Simulation summary

PBEsol+SOC gives Co3FeSc4 in P4/mmm a magnetic moment per atom of 0.0 μB/atom. r²SCAN gives Al4CuIr5 in P4/mmm (-1.5% biaxial strain parallel to (001), zero out-of-plane strain) an average DOS within approximately ±0.2 eV of the Fermi level of 0.237 states/eV per atom, an energy difference ΔE with respect to the unstrained lattice of 11.57 meV per atom and an average in-plane normal stress (+ tensile, − compressive) of -9.533 GPa. r²SCAN gives Cd6S2SeTe3 in P3m1 (uniaxially strained by -1% along [0001]) a theoretical band gap Eg of 0.6 eV. LDA gives Co4RhNb in F-43m (↑↑↓↓ spin order) an average DOS within approximately ±0.2 eV of the Fermi level of 2.221 states/eV per atom, a maximum spin magnetic moment on a single atom of 0.004 μB and a relative energy vs. the run started with all spins parallel of 69.11 meV per Co atom. PET-OMat-S (machine-learned potential) predicts that PdRhZr4P2 in Pm (remark: without LO-TO splitting) has a highest phonon wavenumber at q = 0 (without LO–TO splitting) of 316 cm^-1. GGA-PBEsol gives HP3-SiS2 a hole effective mass (harmonic mean over directions) of 1.030 m_0. HSE gives Sr2Ca2SbBiSe in I4mm a formation enthalpy of -1.3 eV/atom. r²SCAN gives TaAl2C2 in C2/c a formation enthalpy of 0.0 eV/atom. SevenNet-l3i5 (machine-learned potential) predicts that Ag4Pt7 in C2/m has an average volume per atom of 16 Å³/atom. HSE06+D3 predicts that Sb2Ga2SSe5 in Cm (-0.75% uniaxial strain along [001]) has an a of 20.00 angstrom, a b of 3.729 angstrom, a length of lattice vector c of 6.833 angstrom, a density ρ of 5.510 g/cm3, a mean nearest-neighbour distance of 2.576 angstrom and a smallest first-neighbour distance of gallium of 2.457 angstrom. GGA-PBEsol predicts that PdPt2CoGe4 in Pm has an average DOS within approximately ±0.2 eV of the Fermi level of 0.332 states/eV per atom. SevenNet-0 (machine-learned potential) gives Sc3AsSeS in Imm2 (biaxially strained by -1% in the (001) plane) an average volume per atom of 20 Å³/atom.